* CsSr2Nb3O10 [P4/mmm]: DFT-r2SCAN theoretical density 5.17 g cm⁻³, signed distance to the hull of all other phases (positive above) -13 meV atom⁻¹, cohesive energy of the solid 6.32 eV per atom
* tetragonal Ag3CuS2 [I41/a]: r²SCANh computed bandgap energy 1.93 eV; vs experiment: Ag3CuS2 (jalpaite, I41/amd): optical gap = 1.05 eV (optical reflectance)
* orthorhombic YRuSn2 [Cmcm]: DFT-r2SCAN shear modulus of elasticity 49 GPa, tensile modulus 127 GPa
* rhombohedral ScTaN2 [R-3m]: DFT-r2SCAN shear modulus of elasticity 164 GPa, tensile modulus 412 GPa
* Sc2Ti2O7 [C2/m]: DFT-r2SCAN shear modulus of elasticity 65 GPa, tensile modulus 173 GPa
* cubic CaPb3Te4 [Pm-3m]: DFT-HSE06 computed bandgap energy 1.25 eV
* monoclinic YCrOSe2 [C2/m]: DFT-r2SCAN shear modulus of elasticity 54 GPa, tensile modulus 137 GPa
* rhombohedral LiNbTeO6 [R3]: DFT-r2SCAN volume 11.3 Å3/atom
* orthorhombic Sc16Mo7TeO48 [Fmmm]: r²SCANh volume 11.6 Å3/atom
* tetragonal Cu2CdSnTe4 [I-4], (112) surface plane: DFT-r2SCAN surface energy γ 0.36 J/m2
* Cs3TeF [Pm-3m]: r²SCAN+rVV10 net spin moment 0.00 μ_B/atom
* monoclinic Mn4FeGe [Cm]: DFT-r2SCAN heat of formation -0.02 eV per atom